First-principles data

With HSE06 at r2SCAN's lattice, we obtain for the O–F complex (O_{N}–F_{i}) in wurtzite GaN (#186) (Cs geometry, charge q = 0) a bond length O-Ga (the shortest at the defect, 72-site cell, one k-point) of 1.850 Å and a bond length F-Ga (the shortest at the defect, 72-site cell, one k-point) of 1.891 Å.